Computed values

With r²SCAN, we obtain for Hf2Ir5Sn (Pbam) a ρλ product along the least favorable axis of 51.3 ×10⁻¹⁶ Ω m². With r²SCAN, we obtain for BaPt₂SnSb (P2₁/m) an average volume per atom of 24.2 Å^3/atom. With r²SCAN, we obtain for Sr2Cu2HfS5 (C2/m) a modulus of elasticity in shear of 34.0 GPa, a Young's modulus of 86.4 GPa, a Poisson's ratio σ of 0.27, a crystal density of 5.16 g/cm3, a bulk modulus of 62.1 GPa and an elastic anisotropy index Aᵁ of 0.62. Calculations on Hf4ZnIn2 (Cmmm) with r²SCAN yield an absorptive part of the interband relative permittivity at 3 eV of 20 and an absorptive part of the interband relative permittivity at 5 eV of 8.8. Calculations on Y3Au7Ge4 (C2/m) with r²SCAN yield a R(450 nm) of 52 %, a R(550 nm) of 57 %, a R(633 nm) of 56 % and a R(650 nm) of 57 %. With r²SCAN shifted to the HSE06 gap + SOC, we obtain for Tl₂CdBr₂Cl₂ (Ama2) a direct absorption edge (α = 1 μm⁻¹) of 3.72 eV, a calculated optical absorption onset relative to Eg of 0.42 eV, a direct absorption edge (α = 10 μm⁻¹) of 4.17 eV, a direct absorption coefficient at 589 nm of 0.00 per μm and an ideal PCE at 0.5 μm absorber thickness (direct transitions only) of 0.9 %. Calculations on NdNi₂Ge₂ (I4/mmm) with r²SCAN yield a small-sphere absorption in water over the 400–700 nm range of 18 μm²/μm³ and a small-sphere absorption in water over the 700–1350 nm range of 9.8 μm²/μm³. Calculations on Sr3CaPtO6 (R-3c) with r²SCAN yield a modulus of elasticity in shear of 63.0 GPa, a Young's modulus of 159 GPa, a Poisson's ratio σ of 0.26, a crystal density of 6.27 g/cm3, a bulk modulus of 112 GPa and an elastic anisotropy index Aᵁ of 0.19. Calculations on Rb₃NaAu₂Bi₂ (Pm) with HSE yield a calculated electronic band gap of 1.07 eV. Calculations on C₁₃H₁₂Cl₂N₂OZn (P1̄) with r²SCAN+rVV10 yield a Bader partial charge averaged over N sites of -1.36 e, a Bader partial charge averaged over H sites of 0.08 e, a Bader partial charge averaged over Zn sites of 1.19 e, a Bader partial charge averaged over C sites of 0.23 e, a Bader partial charge averaged over O sites of -1.16 e and a Bader partial charge averaged over Cl sites of -0.68 e. Calculations on Li₄AmAs₂ (R3̄m) with r²SCAN yield an absorptive part of the interband relative permittivity at 0.5 eV of 12, an absorptive part of the interband relative permittivity at 0.75 eV of 9.0, an absorptive part of the interband relative permittivity at 1 eV of 4.7, an absorptive part of the interband relative permittivity at 1.25 eV of 3.8, an absorptive part of the interband relative permittivity at 1.5 eV of 2.7 and an absorptive part of the interband relative permittivity at 2 eV of 2.0. With HSE, we obtain for Ni₂GaSbO₆ (R3) a highest Ni on-site moment magnitude within atom-centered spheres of 1.70 μ_B. With r²SCAN+rVV10, we obtain for C₁₂H₁₁BrO₄S (P1̄) a shortest C–H bond length of 1.08 angstrom, a shortest C–O bond length of 1.21 angstrom, a smallest carbon–carbon separation d_min of 1.36 angstrom, a shortest O–S bond length of 1.50 angstrom and a shortest C–Br bond length of 1.91 angstrom. With r²SCAN, we obtain for Nb₃Mn₄B₇ (Cmcm) a smallest boron–boron separation d_min of 1.74 angstrom, a shortest Mn–B bond length of 2.11 angstrom and a shortest Nb–B bond length of 2.41 angstrom. Calculations on ZnH2Se2O8 (P21/c) with r²SCAN yield a Bader partial charge averaged over Zn sites of 1.49 e, a Bader partial charge averaged over H sites of 0.66 e, a Bader partial charge averaged over Se sites of 2.99 e and a Bader partial charge averaged over O sites of -1.10 e. Calculations on Cu₂Au₃Zn₃ (P6̄2m) with r²SCAN yield an average volume per atom of 15.3 Å^3/atom.